Calculated properties

a-InGaZnO4 at a low density of 4.75 g/cm³, O atom (bonded to 2 In and 1 Zn; 3.71 Å from the defect) at interstitial H (charge +1; as a hydroxyl; nearest metals Ga at 2.5 Å, In at 2.8 Å, In at 2.9 Å, In at 3.0 Å and In at 3.0 Å) | DFT-r2SCAN (remark: not checked against measurements; a learned potential made the glass; includes a lasting rearrangement of the glass; without the cell's charged background, about 0.2 eV higher per unit of positive charge; with the core hole its sign may differ) | initial-state O 1s binding-energy shift (relative to its element's mean in the defect-free film) -0.59 eV | initial-state O 1s binding-energy shift (relative to the same atom without the defect) -0.09 eV